Simulation summary

We ran HSE06 on the (001) face of CuNi (I4$_{1}$/amd, tetragonal) (12.2 Å film) and found that its net spin moment is 0.42 μB/atom.
We ran LDA on Pt$_{3}$Pd$_{3}$Cr$_{2}$ (Fmmm, orthorhombic) and found that its net spin moment is 0.62 μB/atom.
When the (110) face of Zn$_{2}$CoSc$_{3}$ (P4/mmm, tetragonal) (9.0 Å film) is calculated with HSE06, the net spin moment is 0.06 μB/atom.
When the (100) face of RhFeBaAs$_{2}$ (I-4m2, tetragonal) (7.9 Å film) is calculated with PBEsol (remark: doubtful), the net spin moment is 0.14 μB/atom.
When Al$_{4}$Mn$_{5}$Ta (P4/mmm, tetragonal) is calculated with HSE06, the net spin moment is 1.49 μB/atom.
We ran vdW-DF2 on the (010) face of Ru$_{2}$Cr (Pnma, orthorhombic) (4.0 Å film) and found that its net spin moment is 0.44 μB/atom.
When a thin (101)-oriented layer of Cu$_{3}$YSr$_{2}$O$_{6}$ (about 11 Å thick (on the ordered crystal's own axes), with Au for the outermost Cu) is calculated with HSE06, the net spin moment is 0.07 μB/atom.
When the (110) face of NiPdCoFe (P4mm, tetragonal) (3.6 Å film) is calculated with r²SCAN, the net spin moment is 1.60 μB/atom.
When the (001) surface of MnSe2O5 (C2/c) (10.2 Å film) is calculated with HSE06, the net spin moment is 0.62 μB/atom.
When CuNi$_{4}$ (I4/mmm, tetragonal) is calculated with PBEsol, the net spin moment is 0.44 μB/atom.
When the (110) surface of V5MnFe4 (P4/mmm) (6.0 Å film) is calculated with PBEsol, the net spin moment is 0.01 μB/atom.
We ran HSE06 on the (10-10) surface of Nb2Mn3Al (P63/mmc) (8.3 Å film) and found that its net spin moment is 1.18 μB/atom.
When a thin (101)-oriented layer of Ti$_{4}$SiBi$_{2}$ (about 9 Å thick (on the ordered crystal's own axes), with Sc for the outermost Ti) is calculated with PBEsol, the net spin moment is 0.12 μB/atom.
When Ni$_{2}$Co$_{10}$RhIr (Pm, monoclinic) is calculated with SOGGA, the net spin moment is 1.32 μB/atom.
When the (11-20) face of NiPd (P3m1, trigonal) (6.6 Å film) is calculated with PBEsol, the net spin moment is 0.54 μB/atom.
When a freestanding sheet of MnMg$_{2}$I$_{6}$ (P-31m, trigonal) (2 layers) is calculated with SCAN+rVV10, the net spin moment is 0.56 μB/atom.